Simulation summary

NH3-promoted aqueous-phase hydrolysis of the Si-Ge linkage in the SiH(GeH3)2-GeH3 cluster representing SiGe, 3 extra explicit H2O, [etchant] = 1 M, direct route, no adduct
functional: r²SCAN-D4/SMD//B3LYP-D4
remark: this method missed its lab check
complexation free energy at 25 °C (reactant complex minus separated reactants): 30.1 kJ/mol
Gibbs free energy of the first transition state (Si–O formation, Si–Ge cleavage and H transfer) relative to the separated reactants at 25 °C: 74.7 kJ/mol
G(intermediate) − G(separated reactants) at 25 °C (bond broken, new group on the center): 53.9 kJ/mol
relative free energy of the second transition structure (H transfer) at 25 °C, with the sum of the isolated reactants set to zero: 53.3 kJ/mol
G(product complex) − G(separated reactants) at 25 °C: -22.3 kJ/mol

antiferrodistortive SrTiO3, molybdenum dopant on a titanium site, charge +1, spin 1/2, about C1 symmetry, nucleus: Ti with 6 O at 1.89 to 2.02 Å, 3.92 Å from the atom with the most spin
functional: r²SCAN on HSE06 geometries
remark: hardly checked against measurements for such a metal; some of the distortion may be the host's own; in a test radical the isotropic part was over 25% off the all-electron value
isotropic hyperfine parameter a for ⁴⁷Ti: 1.26 MHz
⁴⁷Ti anisotropic hyperfine coupling b (A∥ = a + 2b): 0.75 MHz

GeSe with an amorphous structure, reaction Ge-Ge + HCl → Ge-Cl + H-Ge of one molecule with one Ge-Ge bond, mean value for 3 representative bonds
functional: PBE0-D3(BJ) on r²SCAN+rVV10 geometries
remark: barely checked against measurements; a learned potential made the glass; probably about 0.2 eV too low, to judge by coupled cluster on molecules; many such bonds gave no path; at some sites a higher saddle may lie on the way
saddle-point energy (isolated molecule + pristine glass taken as zero): 1.77 eV
activation energy relative to the molecule's lowest-energy state next to the bond: 1.59 eV

zinc-blende InP (space group F-43m), B on In's site, neutral
functional: r²SCAN + T-matrix
remark: not checked against measurements
lowest phonon scattering resonance frequency (sharp or broad) from phase-shift analysis: 3.2 THz

pristine nickel (111) substrate, C atom (in C6H5CoO; bonded to O and Co, and to 3 Ni of the surface) of the adsorbed product of the step CoCp(CO)2 → Co(C5H5)(CO)* + CO*, 1.20 nm⁻² coverage
functional: r²SCAN+rVV10
remark: the product may have lower forms
d(C–O): 1.23 Å
d(C–Co): 1.79 Å
minimum adsorbate–substrate bond length d(C–Ni): 1.98 Å
longest adsorbate–surface C–Ni bond: 2.17 Å
height relative to the topmost heavy atom of the surface before adsorption: 1.5 Å

penetration of atomic nitrogen into the silicon-terminated (021) surface of ZrSi2, cell axes with c < a < b, adsorbed N at 9.8 nm⁻² (6/cell), least-bound atom only, rest left on the surface, inward from its best surface site to its best site in the top 2.58 Å
functional: rev-vdW-DF2
remark: not checked against measurements; the layer reconstructs the surface, and other reconstructions may be lower
energy barrier for the entire pathway, neglecting zero-point vibrational energy: 0.45 eV
shift in activation energy due to zero-point vibrations: -0.02 eV
preexponential factor A at 300 °C: 6.3e+12 s⁻¹

Si3H8* → SiH3SiH2* + SiH3* on C54-TiSi2(111) (Si-terminated) with 3.7 N(CH3)2/nm² preadsorbed, periodic surface cell of 1.36 square nanometres
functional: r²SCAN+rVV10//rev-vdW-DF2
remark: the same calculation in rev-vdW-DF2 missed its lab check on clean surfaces' barriers; an adsorbed state may be short-lived; it may split as it lands; the layer rearranges into a higher form than its reference, and a lower one may exist; a lower path, on which other bonds change too, may exist
activation energy from the adsorbed reactant: 1.40 eV

hydrogen at an interstitial site near the junction of orthorhombic-phase HfO2(100) and amorphous SiO2, orthorhombic HfO2, 6.1 Å from interface 2, O CN = 1 at q = +1, Hf CN = 2 at q = -1
functional: r²SCAN
remark: one site in one model; the H stays a proton, with its electrons on the stack's own atoms; its depth differs with its charge; the same calculation in HSE06 missed its lab check
effective Hubbard correlation energy U of the defect at charge 0: -3.06 eV

orthorhombic HfO2 (space group Pca2_1, orthorhombic), scandium dopant on a hafnium site, charge state 0, total spin 1/2, approximate point group C1
functional: r²SCAN on HSE06 geometries
remark: a lower, rearranged state exists; the electron may be partly the host's own
integrated spin density summed over all Hf sites: -0.03 electrons
integrated spin density summed over all O sites: 1.04 electrons
integrated spin density summed over all Sc sites: -0.01 electrons

a single Mo adatom on Al(111) with Ge in a quarter of its top layer
functional: r²SCAN+rVV10
remark: functionals disagree on its spin; the added element's arrangement is assumed
adatom–Al bond length (shortest) at the lowest-barrier diffusion transition state: 2.44 Å
adatom z coordinate at the saddle point of the easiest hop, with the clean surface's topmost atom at z = 0: 1.56 Å
absolute Hirshfeld spin moment of the adatom at the saddle point of the easiest hop: 2.34 μ_B

diffusion of the pair of substitutional Sn and a vacancy on Al sites along the Σ3 (111)[1-10] symmetric tilt grain boundary in CsCl-type IrAl
functional: PBEsol
remark: not checked against measurements
E_m along [1-10]: 1.82 eV
E_m along [11-2]: 1.82 eV
lowest activation energy for migration along the boundary minus that in the bulk: -0.64 eV
migration barrier in the easiest direction minus the bulk's, plus the segregation energy: -1.01 eV

β-Si3N4(0001) slab with 6.0 NH2 and 6.0 NH surface sites per nm², reaction N-H* + Nb(OEt)5 → N-Nb(OEt)4* + EtOH (first ligand exchange), computational cell spanning 1.50 nm^2
functional: r²SCAN+rVV10
top of the slab's occupied states referenced to vacuum before the step: -4.24 eV
vacuum-referenced LUMO level of the slab prior to the reaction: -0.54 eV
Δμ_⊥ per cell (TS minus unreacted surface, positive toward vacuum): 0.06 e Å

ABC-type thermal ALD of Pt on Pt(111) (A = Pt(CH3)2(CO)2, B = HI, C = H2), doses: 10 Pa for 2 s then 100 Pa for 10 s then 100 Pa for 10 s, with 5 s purges
functional: a mean-field microkinetic model on optB88-vdW//rev-vdW-DF2 (worse than guessing on published processes)
remark: this model missed its lab check; the model has no sink for the precursor's carbon, so any that stays limits growth; no sign that the precursor is stable; saturation is unsure, as dense layers rebuild the surface
T_max of the ALD window (temperature scan from 50 to 400 °C): 400 °C

Br_Mo in MoSi2(10-11) (hexagonal, Si termination, site depth 4.6 Å), relaxed Br position: off-site
functional: rev-vdW-DF2
remark: this method missed its lab check on pure metals; a host atom moved far off its site
Br-for-Mo substitutional energy with μ(Br) = E(HBr, gas) − ½E(H2, gas) and μ(Mo) = E(solid Mo) per atom: 5.83 eV

a-InGaO (In:Ga = 1:2), O atom (bonded to 1 In and 3 Ga; 2.71 Å from the defect) at an O vacancy holding two H (charge 0; as two H on metals; the missing O was bonded to 2 Ga; nearest metals Ga at 1.7 Å, Ga at 1.9 Å, Ga at 2.6 Å, In at 3.4 Å and In at 3.5 Å)
functional: HSE06 on r²SCAN geometries
remark: such values missed their lab check; a learned potential made the glass; includes a lasting rearrangement of the glass
oxygen-17 quadrupolar coupling C_Q: 2.35 MHz

a-InGaO (In:Ga = 1:1), H atom (neighbours In at 1.73 Å (which has 4 O); nearest O at 2.33 and 2.72 Å) at an O vacancy with one H 2.5 Å away (charge -1; as H on metal; the missing O was bonded to 3 In; the metals nearest to the vacant site are In at 1.6 Å, In at 1.9 Å, In at 2.2 Å, Ga at 3.2 Å and In at 3.5 Å)
functional: r²SCAN
remark: such values missed their lab check, which had only other elements; a learned potential made the glass; metals trap two of the electrons, and in HSE06 such forms are almost never as stable as charge +1
C_Q (e²qQ/h) of ²H: 0.057 MHz
electric field gradient asymmetry parameter: 0.18